{"formula": "NbWRu2Ni4Si10", "sg": "C2, no. 5", "case": "under an applied pressure of 3 GPa", "xc": "DFT (r2SCAN)", "cell length a [angstrom]": 5.540, "unit-cell parameter b [angstrom]": 16.51, "cell length c [angstrom]": 5.538, "ρ [g/cm³]": 6.522, "average nearest-neighbour interatomic distance [angstrom]": 2.360, "smallest first-neighbour distance of tungsten [angstrom]": 2.434}